DFT results

## orthorhombic AsMg<sub>2</sub>N<sub>3</sub> [Cmce, orthorhombic], using the Mg<sub>2</sub>PN<sub>3</sub> cell parameters
r2SCAN results
average nearest-neighbor distance: 1.821 Å
average As-site bond length (4 nearest neighbors): 1.744 Å

## cubic AtBaKO<sub>6</sub>Sr [F-43m, cubic]
r2SCAN results
computed electronic band gap: 2.27 eV

## tetragonal Al<sub>8</sub>Cu<sub>2</sub>Ni<sub>3</sub>Rh<sub>3</sub> [P4/mmm, tetragonal]
r2SCAN results
atomic volume: 12.6 Å3/atom

## L12 Ag<sub>3</sub>In
r2SCAN results
incompressibility: 92 GPa

## LiCu8 [I4/mmm]
r²SCAN+SOC results
DOS near E<sub>F</sub> (about ±0.2 eV): 0.293 states/eV per atom

## tetragonal Cr<sub>2</sub>Cu<sub>5</sub>Ni [I4/mmm, tetragonal]
PBEsol results
magnetic moment: 1.06 Bohr magnetons per atom

## alpha-PbO2-type tin dioxide, [001] axis strained uniaxially by -1.2%
rigid-ion Morse (force field) results
energy relative to the unstrained structure: 1.548 meV/atom
longitudinal stress in uniaxial tension (+) or compression (−): -3.475 GPa

## tetragonal RhSnTa<sub>4</sub> [I422, tetragonal]
SOGGA11 results
atomic volume: 18.8 Å3/atom

## Cu2Sb-type MnAlGe [P4/nmm], +0.5% uniaxial strain along [100]
rev-vdW-DF2+SOC results
DOS near E<sub>F</sub> (about ±0.2 eV): 0.566 states/eV per atom
largest local magnetic moment (spin contribution): 1.743 Bohr magnetons
maximum on-site orbital magnetic moment (absolute value): 0.021 Bohr magnetons
experiment: unstrained MnAlGe (Cu2Sb type, P4/nmm): ordered moment 1.7 μB (for Mn, M(I) site)

## trigonal Se<sub>2</sub>Te<sub>2</sub>TiZr [P-3m1, trigonal]
rev-vdW-DF2 results
computed electronic band gap: 0.00 eV

## triclinic C<sub>9</sub>H<sub>9</sub>ClN<sub>2</sub>O<sub>2</sub> [P-1, triclinic], (001) biaxial strain, ε = +1.6%
LDA results
hole effective mass (harmonic mean over directions): 2.556 m0

## orthorhombic Pb<sub>4</sub>SSe<sub>2</sub>Te [F222, orthorhombic]
LDA results
remark: doubtful
absorption index k at 589 nm: 3.875

## chalcopyrite CuAlS2 [I-42d], +2.25% shear strain between [100] and [001]
HSE06 results
computed direct gap E<sub>g</sub>,dir: 3.183 eV
hole effective mass (harmonic mean over directions): 0.783 m0
energy relative to the unstrained structure: 1.493 meV/atom
τ: 1.131 GPa
experiment: unstrained CuAlS2 (I-42d): band gap 3.45 eV, hole mass 1.1 m_e (single crystal, heavy holes, topmost valence band V1, from exciton translation mass 1.0-1.3, exciton reflectivity analysis)

## Ag6BiPS6 [R3]
PET-OMAD-S (machine-learned potential) results
incompressibility: 39 GPa

## tetragonal LiLuO<sub>2</sub> [I4<sub>1</sub>/amd, tetragonal]
PBEsol results
atomic volume: 11.7 Å3/atom

## hexagonal FeSb<sub>2</sub>Ta<sub>6</sub> [P-62m, hexagonal]
r2SCAN results
DOS near E<sub>F</sub> (about ±0.2 eV): 0.552 states/eV per atom
G<sub>VRH</sub>: 74.36 GPa
E<sub>VRH</sub>: 198.0 GPa
C<sub>11</sub>: 311.4 GPa
C<sub>12</sub>: 161.2 GPa
C<sub>13</sub>: 139.5 GPa

## orthorhombic GaNSn<sub>3</sub> [Cmcm, orthorhombic]
HSE06 results
atomic volume: 21.0 Å3/atom

## Ti3ZnIn2 [P4/mmm]
LDA results
DOS near E<sub>F</sub> (about ±0.2 eV): 0.969 states/eV per atom

## D022 Pd<sub>3</sub>V
HSE06 results
computed electronic band gap: 0.00 eV

## cubic AgPt<sub>7</sub> [Fm-3m, cubic]
PBEsol results
incompressibility: 266 GPa

## GaBAl3O8 [Cm]
MACE-MPA-0 (machine-learned potential) results
lowest optical phonon frequency at Γ (imaginary shown as negative): 141.7 1/cm

## monoclinic Mn<sub>2</sub>S<sub>6</sub>Ti [C2/m, monoclinic], at 2 GPa
r²SCAN+rVV10 results
computed electronic band gap: 0.00 eV

## rhombohedral O<sub>2</sub>RbY [R-3m, rhombohedral], +1.12% shear deformation between [11-20] and [1-100]
PBEsol results
energy relative to the unstrained structure: 0.457 meV/atom
τ: 0.774 GPa

## Rb2MoBr6 [Fm-3m]
HLE17 results
DOS near E<sub>F</sub> (about ±0.2 eV): 0.665 states/eV per atom
spin polarisation of the electronic states near the Fermi level: 100 %
largest local magnetic moment (spin contribution): 2.026 Bohr magnetons